Calculated properties

trigonal AsSeCl in P3m1, no. 156 by DFT-LDA => CBM effective mass 0.28 mₑ
triclinic Pb10TeSSe8 in P-1, no. 2 by MS0 (remark: doubtful) => CBM effective mass 0.14 mₑ
hexagonal MgCdZnS3 in P6_3mc, no. 186 by DFT-LDA => CBM effective mass 0.16 mₑ
orthorhombic Cs2HgTe2 in Ibam, no. 72 by r2SCAN meta-GGA (remark: doubtful) => CBM effective mass 1.36 mₑ
trigonal Ra4Mg4SbP3H4 in P3m1, no. 156 by r²SCAN+rVV10 => CBM effective mass 0.41 mₑ
monoclinic MgCd2Te3 in Cc, no. 9 by r2SCAN meta-GGA => CBM effective mass 0.14 mₑ
tetragonal Ba4SnS5 in I4/m, no. 87 by SCAN (remark: doubtful) => CBM effective mass 0.30 mₑ
monoclinic Mg2Al3GaGe2N8 in Cm, no. 8 by r2SCAN meta-GGA => CBM effective mass 0.23 mₑ